{"compound": "AlIn2(001)", "space_group": "C2/c, no. 15", "system": "11.1 Å thick", "method": "r²SCAN+D3(BJ)-ATM+SOC", "electron work function [eV]": 4.02}
{"compound": "Hf4ZrRh", "space_group": "P4/mmm", "system": "(110) surface, 6.8 Å film", "method": "rMS-RPBEl", "electron work function [eV]": 3.75}